Simulation summary

KTa0.75Nb0.25O3/SrSnO3 on SrHfO3(001) by a dielectric-dependent hybrid + spin-orbit coupling (remark: this method failed a lab check: barrier for electrons) → conduction band offset (SrSnO₃ relative to KTa₀.₇₅Nb₀.₂₅O₃) 0.230 eV
InP/In₀.₆₈₇₅Ga₀.₃₁₂₅As₀.₈₁₂₅P₀.₁₈₇₅ heterostructure on InAs(001) by HSE06 + spin-orbit coupling → conduction band offset (In₀.₆₈₇₅Ga₀.₃₁₂₅As₀.₈₁₂₅P₀.₁₈₇₅ relative to InP) -0.376 eV, valence band offset (InP relative to In₀.₆₈₇₅Ga₀.₃₁₂₅As₀.₈₁₂₅P₀.₁₈₇₅) -0.309 eV, calculated Eg(InP) 1.008 eV, calculated Eg(In₀.₆₈₇₅Ga₀.₃₁₂₅As₀.₈₁₂₅P₀.₁₈₇₅) 0.323 eV
InAlAs (In content 43.75%)/InAlP (In content 87.5%) heterostructure on InP(001) by HSE06 + spin-orbit coupling → conduction band offset (In₀.₈₇₅Al₀.₁₂₅P relative to In₀.₄₃₇₅Al₀.₅₆₂₅As) -0.144 eV, valence band offset (In₀.₄₃₇₅Al₀.₅₆₂₅As relative to In₀.₈₇₅Al₀.₁₂₅P) 0.189 eV, calculated Eg(In₀.₄₃₇₅Al₀.₅₆₂₅As) 1.528 eV, calculated Eg(In₀.₈₇₅Al₀.₁₂₅P) 1.573 eV
AlGaN (Al content 56.25%)/AlGaN (Al content 75%) heterostructure on Al₀.₇₅Ga₀.₂₅N(0001) by HSE06 + spin-orbit coupling → conduction band offset (Al₀.₇₅Ga₀.₂₅N relative to Al₀.₅₆₂₅Ga₀.₄₃₇₅N) 0.274 eV, calculated Eg(Al₀.₅₆₂₅Ga₀.₄₃₇₅N) 4.505 eV, calculated Eg(Al₀.₇₅Ga₀.₂₅N) 4.920 eV